Task: estimate the rev-vdW-DF2 result for C2H4/Co(0001), clean surface (undissociated, 1.19 molecules/nm²).
Answer: shortest bond length between an C atom of the adsorbate and an Co atom of the surface 2.05 angstrom